First-principles data

* 2H-WSe2 (P63/mmc), N on Se's site next to Nb on W's site, 2H polytype, at the measured lattice, charge -1, Cs symmetry: PBEsol mean distance from N to 2 W neighbours (for the defect's N) 1.992 Å